DFT results

When a near-interface dangling-bond defect on a Si atom bonded to three C atoms, in SiO2 on the polar (0001)/(000-1) surfaces of 4H-SiC (0.8 Å into the 4H-SiC from interface 1, the Si face, (0001), of 4H-SiC against SiO2, total charge 0, reaction: Si• + H2 → Si-H + H) is calculated with r2SCAN (remark: one path at one site in one model; the released atom ends up bonded, not free; the same calculation in HSE06 missed its lab check), the relative energy of the initial state (zero: separated neutral dangling bond and H2 gas molecule) is 0.06 eV, the apparent reaction barrier measured from the isolated neutral dangling bond and gaseous H2 is 0.93 eV, the energy of the final state with respect to the neutral dangling bond plus free H2 is -1.15 eV and the reaction energy for infinitely separated reactants and products is 1.03 eV. We ran ωB97X-D3(BJ) on gaseous GaCl(NMe2)⁺ (singlet, cation of: chloro(dimethylamido)gallium) and found that its ZPE is 2.293 eV. We ran r2SCAN + a Boltzmann size-effect model on Au5Sr (No. 191) ((11-20) top surface, current along [0001], single crystal with fully diffuse surfaces) (remark: not checked against measurements; its bulk resistivity comes from a calculation that missed its lab check) and found that its 295 K resistivity of a 5 nm-thick film is 14.8 μΩ cm, its 295 K resistivity of a 10 nm-thick film is 11.5 μΩ cm and its 295 K resistivity of a 20 nm-thick film is 9.89 μΩ cm. When ligand dissociation AlH(N(CH3)3)* → AlH* + N(CH3)3* on the Al/Ir-terminated (110) facet of IrAl is calculated with harmonic transition-state theory on rev-vdW-DF2 (remark: this method missed its lab check on barriers; a bond is so stretched that an adsorbate may be little more than its pieces; the saddle has no imaginary mode on a rigid slab), the log10 of the forward rate coefficient in s⁻¹ at 200 °C is 3.6, the log10 of the forward rate coefficient in s⁻¹ at 300 °C is 5.1 and the log10 of the forward rate coefficient in s⁻¹ at 400 °C is 6.2. When NH adsorbed on the (10-12) facet of NbSi2 with Si as the terminating layer is calculated with rev-vdW-DF2 (remark: the surface itself rearranges), the net Bader charge of the adsorbate is -1.26 e, the work function change upon adsorption at one adsorbate per 1.53 nm² is -0.17 eV and the highest harmonic wavenumber of the adsorbate is 3392 cm^-1. We ran HSE06 on a pair made of a H interstitial and a H interstitial (H_i–H_i) in beta-Si3N4 (No. 176) (charge -1, spin 1/2, about Cs symmetry, nucleus: Si with 4 N at 1.71 to 1.74 Å, 5.58 Å from the atom with the most spin) (remark: this charge is never the stable one; the isotropic part lacks core polarization) and found that its ²⁹Si A-tensor principal component of least magnitude is -10.6 MHz, its ²⁹Si principal hyperfine coupling constant (intermediate in magnitude) is -10.6 MHz and its largest-magnitude principal value of the ²⁹Si hyperfine tensor is -12.4 MHz. When the migration of a lattice Al atom into a neighboring V_Al site in AlHf (No. 63) (2.62 Å jump with fractional vector 0, 0.14, 0.5) is calculated with r2SCAN (remark: not checked against measurements), the saddle-point energy relative to the initial state is 1.05 eV. When an In atom (bonded to 5 O; to 6 O without the defect; 3.30 Å from the defect) at interstitial H (charge -1; as a hydroxyl; nearest metals Ga at 2.5 Å, In at 2.7 Å, In at 2.9 Å, In at 2.9 Å and Zn at 3.0 Å) in InGaZnO4 in the amorphous state is calculated with HSE06 on r2SCAN geometries (remark: such values missed their lab check, which had only other elements; a learned potential made the glass; it may ionize in a larger cell; metals trap two of the electrons, and in HSE06 such forms are almost never as stable as charge +1; includes a lasting rearrangement of the glass), the C_Q(¹¹⁵In) is -83 MHz.